Calculated properties

According to rev-vdW-DF2, ordered Ta3Te1.5S0.5 (space group Amm2) (at 2 GPa) (remark: doubtful) has a density of states within about 0.2 eV of the Fermi level of 0.624 states/eV per atom.

According to GFN1-xTB (tight binding), ZrW2S4Se2 (space group P-3m1) has a density of states within about 0.2 eV of the Fermi level of 0.423 states/eV per atom.

According to HSE03, CoIr3 (space group Pm-3m) has a density of states within about 0.2 eV of the Fermi level of 0.877 states/eV per atom and a mean Fermi velocity of 5.751 10⁵ m/s.

At the PBEsol+SOC level, NbPd3Zn2 (space group P4/mmm) shows a density of states within about 0.2 eV of the Fermi level of 0.400 states/eV per atom.

According to optPBE-vdW, TaW3Ir2 (space group Cmmm) has a density of states within about 0.2 eV of the Fermi level of 0.486 states/eV per atom.

At the r²SCAN level, NdCuSn3 (space group I4mm) (remark: not the ground state; doubtful) shows a density of states within about 0.2 eV of the Fermi level of 1.017 states/eV per atom and a spin polarisation near the Fermi level of 68.57 %.

At the WC level, CrB-type yttrium monosilicide (space group Cmcm) shows a density of states within about 0.2 eV of the Fermi level of 0.546 states/eV per atom and a mean Fermi velocity of 4.236 10⁵ m/s.

At the r²SCAN level, Mg3Y4Sn (space group R-3m) (-1.6% uniaxial strain parallel to [11-20]) shows a density of states within about 0.2 eV of the Fermi level of 0.681 states/eV per atom, an energy relative to the unstrained cell of 1.403 meV/atom and a uniaxial stress, positive in tension of -1.122 GPa.

According to HSE, Ir2PtPd (space group P4/mmm) has a density of states within about 0.2 eV of the Fermi level of 0.842 states/eV per atom, a mean Fermi velocity of 4.958 10⁵ m/s, a shear modulus (Hill average) of 145.7 GPa, a Young's modulus (Hill average) of 377.1 GPa, an elastic constant C11 of 474.3 GPa and an elastic constant C12 of 195.2 GPa.

According to r2SCAN+rVV10, BaZrN2 (space group R-3m) has a density of states within about 0.2 eV of the Fermi level of 0.085 states/eV per atom.

According to GGA-PBEsol, IrGe (space group Pnma) has a density of states within about 0.2 eV of the Fermi level of 0.579 states/eV per atom, a shear modulus (Hill average) of 63.37 GPa, a Young's modulus (Hill average) of 171.2 GPa, a Poisson's ratio (Hill average) of 0.351, a longitudinal speed of sound in a polycrystal of 4.402 km/s and a transverse speed of sound in a polycrystal of 2.108 km/s.

According to PBEsol+SOC, HfPdMnGa (space group F-43m) has a density of states within about 0.2 eV of the Fermi level of 0.421 states/eV per atom.